DFT results

crystal, space group, system, theory, remark, density of states within about 0.2 eV of the Fermi energy [states/eV per atom]
marcasite FeTe₂(010), -, 9.2 Å film, PW91, doubtful, 0.801
purple plague (Al₂Au), "Fm3̄m, no. 225", "(111)-oriented surface, 17.3 Å film", DFT (LDA), -, 0.415